Calculated properties

[DFT-HSE06] hexagonal boron nitride, magnesium-oxygen pair (Mg_B–O_N), at the measured lattice, charge +1, spin 1/2, about Cs symmetry, nucleus: N with 3 B at 1.44 to 1.45 Å, 2.43 Å from the atom with the most spin, mean of 2 alike, the higher in isotropic coupling's size of 2 such: isotropic ¹⁴N hyperfine coupling a = 5.30 MHz, axial ¹⁴N hyperfine coupling b (A∥ = a + 2b) = 1.72 MHz, quadrupole coupling eQVzz/h of ¹⁴N = 0.18 MHz, field-gradient asymmetry η = 0.84, net spin on the atom (in its Voronoi cell) = 0.027 electrons, net s spin on the atom (in its PAW sphere) = 0.002 electrons